Formula & System & Theory & Remark & Result \\
\hline
Cl-covered Si$_{0.5}$Ge$_{0.5}$(100)(2×1) (two Cl per dimer, one on each atom) & one impact of a neutral 35 eV Ar atom, θ = 0°, impact point 0.1 Å from the topmost atom, Cl, trajectory 0.10 Å from Cl sitting 2.0 Å above the top and 0.75 Å from top-level Ge, T = 0 K & r²SCAN molecular dynamics & not checked against measurements; a longer run might end differently; one trajectory, not a mean & number of bonds of the slab remaining broken among retained atoms, after relaxation 8; number of bonds newly made in the slab between the atoms left, after relaxation 13 \\
ZrO$_{2}$:(Si,Sn) in the polar Pca2₁ phase, on 3.12% and 3.12% of cation sites respectively & stress-free, Zr$_{30}$SiSnO$_{64}$ SQS supercell, one configuration & HSE06 on r²SCAN+rVV10 geometries & not checked against measurements & calculated energy gap (counting any defect levels) 5.38 eV \\
the reaction Rh(EtCp)(CO)2* + O* → Rh(EtCp)(CO)* + CO2* on Rh(111) precovered with 7.6 O per nm² & 1.57 nm² cell & harmonic transition-state theory on rev-vdW-DF2 & this method missed its lab check on clean surfaces' barriers; the layer rearranges into a higher form than its reference, and a lower one may exist; the layer has a lower arrangement that the search missed; the search may have missed a lower arrangement of the layer; may be too fast, as any rise to the separated fragments isn't counted & log10(k$_{f}$/s⁻¹) at 200 °C, per site at unit coverages 2.5; log10(k$_{f}$/s⁻¹) at 300 °C, per site at unit coverages 4.3; log10(k$_{f}$/s⁻¹) at 400 °C, per site at unit coverages 5.5 \\
Mg at the Σ5 (310)[001] symmetric tilt grain boundary in fcc Ir & one solute atom per 0.94 nm² & DFT (PBEsol) & only its sign in r2SCAN was checked against measurements & Rice-Wang change in work of separation per solute atom, solute at its most stable site on either fracture surface (negative if embrittling) -1.12 eV \\
bare RuAl(110) & ordered monolayer of the carboxylic acid C7HF5O2 (R-COOH → RCOO* + ½ H2, R = pentafluorophenyl), 2.66 molecules per nm², 1 per cell & r²SCAN+rVV10 on rev-vdW-DF2 geometries & not checked against measurements; r2SCAN+rVV10's magnetism here may be an artefact & per-molecule reaction energy ΔE$_{r}$ (from the uncoated surface and gaseous reactant, ΔE$_{r}$ < 0 favorable) -1.79 eV; WF of the uncoated surface 4.81 eV \\
amorphous In-Ga-Zn oxide (In:Ga:Zn = 2:1:1) & In atom (bonded to 5 O; to 6 O without the defect; 3.19 Å from the defect) at interstitial H (charge +1; as a hydroxyl; nearest metals Zn at 2.6 Å, In at 2.7 Å, In at 3.0 Å, In at 3.0 Å and In at 3.0 Å) & LAK on r²SCAN geometries & such values missed their lab check, which had only other elements; a learned potential made the glass; includes a lasting rearrangement of the glass & C_Q (e²qQ/h) of ¹¹⁵In 257 MHz \\
Si-C bond rupture in the SiF$_{3}$-CH$_{2}$Cl model cluster by HF(aq), representing a pristine or plasma-processed low-k film & extra explicit waters: 3, etchant: 1 M, mechanism: associative & LC-ωPBE-D3(BJ)/SMD//B3LYP-D4 & this method missed its lab check & free energy of activation ΔG$_{act}$ (25 °C, max. rise from reactants or any prior minimum) 133.5 kJ mol⁻¹; log10 of the Eyring rate constant per bond (s⁻¹) at 25 °C and 1 M etchant -10.6 \\
near-interfacial N_i defect in a SiO$_{2}$/Si$_{3}$N$_{4}$ stack & 1.2 Å from interface 1 in a-SiO$_{2}$, bonded to 1 N for q = +3 and to 3 Si for q = -3 & HISS & one site in one model; its rebonding leaves an atom further out short of a bond; the defect moves or rebonds away from this site; not converged with the cell's size; its depth differs with its charge; the same calculation in HSE06 missed its lab check & effective correlation energy U for defect charge q = +2 1.41 eV; effective correlation energy U for defect charge q = +1 0.25 eV \\
S-decorated O vacancy near the interface of amorphous HfO$_{2}$ on amorphous In$_{2}$O$_{3}$ & 2.4 Å from interface 1 on the amorphous In$_{2}$O$_{3}$ side & TASK & one site in one model; shallow levels aren't counted; the passivant doesn't stay bonded at the defect; a nearby site is lower; a lower state of another sort isn't counted; includes a wider rearrangement of the stack; a more oxidized form may be more stable; its depth differs with its charge & preferred charge state for a Fermi level at the valence band top of amorphous In$_{2}$O$_{3}$ 6 e; stable charge state with the Fermi level at the conduction band minimum of a-In$_{2}$O$_{3}$ 0.00 e \\
amorphous SiO2 with 1.4 free OH per nm² & one impact of a neutral 25 eV Kr atom, incident along the normal, on a line that passes 0.34 Å from O 0.6 Å below the top and 1.46 Å from Si 1.2 Å below the top, slab at 0 K & PBEsol on r²SCAN geometries & not checked against measurements; a longer run might end differently; one trajectory, not a mean; a learned potential made the glass; too near zero to tell its sign & energy of the relaxed slab containing the Kr, plus the ejecta at rest, minus that of the untouched slab and the free projectile -0.02 eV \\
the reaction SiH2I2* → SiH2I* + I* on Si-terminated PtSi(011) (axes b < a < c) precovered with 4.4 PF3 per nm² & 1.58 nm² cell & harmonic transition-state theory on rev-vdW-DF2 & this method missed its lab check on clean surfaces' barriers; the layer rearranges into a lower form than its reference; an adsorbed state may be short-lived; the surface itself rearranges; the layer rearranges into a higher form than its reference, and a lower one may exist; the layer has a lower arrangement that the search missed; the search may have missed a lower arrangement of the layer & 300 °C reverse rate constant per site at unit coverages, log10(k/s⁻¹) 2.6 \\
single aluminum adatom at an A-type step, with its square microfacet, on Os(0001) & - & RPBE & - & energy at the lower step edge relative to the terrace -1.286 eV \\